Simulation summary

clean Co(0001), surface Co atom (bonded to 9 Co, and to C of the adsorbate; 0.1 Å above the adsorbate-free surface's top heavy atom; one of 2 alike) beside reacted RuCp2 (split into C10H9Ru (on Co) and H (on Co)), areal coverage of 1.19 per square nanometer by RPBE ΔSCF on r²SCAN+rVV10 geometries (remark: its lab check passed, but had no case like this; other products may be lower; about the mean of a spin-split line) => Co 2p3/2 CLS relative to the substrate component -0.21 eV
a-InGaZnO4 (cooling rate 270 K/ps), Zn atom (bonded to 5 O; 2.62 Å from the defect) at interstitial H (charge +1; as a hydroxyl; nearest metals Ga at 2.3 Å, In at 2.5 Å, Ga at 2.5 Å, Zn at 2.6 Å and Ga at 2.7 Å) by r2SCAN (remark: such values missed their lab check; a learned potential made the glass) => C_Q (e²qQ/h) of ⁶⁷Zn 20.5 MHz, asymmetry parameter of the nuclear quadrupole interaction 0.83
OH-terminated amorphous SiO2 (4.1 OH nm⁻²), reaction O-H* + HfCp2Cl2 → O-Hf(C5H5)Cl2* + CpH (HfCp2Cl2 = dichlorobis(cyclopentadienyl)hafnium) at a full inhibitor layer of (dimethylamino)trimethylsilane (bound by SiMe3(NMe2) + H* → SiC3H9* + C2H7N; 2.8 per nm²), 1.45 nm² surface unit cell by ωB97M-V//r²SCAN+rVV10 (remark: not checked against measurements; a spectator ligand has slipped on or left its metal; one patch of a glass that a learned potential made; the slab has a lower form) => energy change of reaction from isolated reactants to adsorbed products 2.86 eV
GaN(0001), with OH on three in four of the top Ga atoms and H2O on the rest, after replacing 2.9 OH per nm² by Br, reaction OH(surface) + 1/2 Br2(g) → Br(surface) + 1/2 O2(g) + 1/2 H2(g), 1.05 nm² cell by rev-vdW-DF2//r²SCAN+rVV10 (remark: not checked against measurements; a rebuilt layer, which a real surface needn't reach; the polar slab has an unscreened field; the starting surface has a lower form) => mean differential reaction energy over the range from zero to this coverage 1.39 eV
one iridium atom on an unsupported, defect-free monolayer of 1H-WS2, TS for passing through the sheet by r²SCAN+rVV10 => distortion energy of the sheet 8.03 eV
Ir–S bond in gas-phase IrS by r²SCAN-D4//ωB97X-D3(BJ) (remark: not checked against measurements; includes a large, rough spin-orbit shift) => 0 K bond dissociation energy 4.62 eV
single W atom on free-standing monolayer 1H-MoTe2 with one Te of the top layer substituted by O by rev-vdW-DF2 on r²SCAN+rVV10 geometries (remark: the same calculation in r2SCAN+rVV10 missed its lab check; the top is a crossing of two electronic states) => transition-state energy for penetration relative to the free atom -1.09 eV, relative energy of the pass-through transition state (zero: adatom on pristine sheet) 0.66 eV
gas-phase reaction RuO4 + Si(OH)2(OSiH3)2 → RuO3(OSi(OH)(OSiH3)2)(OH), second reactant: a molecular model of a geminal silanol; surface modeled: silica by transition-state theory with Eckart tunneling on PW6B95-D3(BJ)//ωB97X-D3(BJ) (remark: not checked against measurements) => log₁₀[k∞(100 °C)/(cm³ molec⁻¹ s⁻¹)] -31.1, log₁₀[k∞(200 °C)/(cm³ molec⁻¹ s⁻¹)] -27.8, log₁₀[k∞(300 °C)/(cm³ molec⁻¹ s⁻¹)] -25.5, log₁₀[k∞(400 °C)/(cm³ molec⁻¹ s⁻¹)] -24.0